Computed values

crystal, symmetry, method, remark, refractive index n, optical birefringence, experiment
orthorhombic CaGa2O4, Pna21, HSEsol, "of the electrons alone, at long wavelengths", 1.77, 0.0408, "CaGa2O4 (phase not stated): refractive index = 1.778 (at 589 nm, greatest principal value)"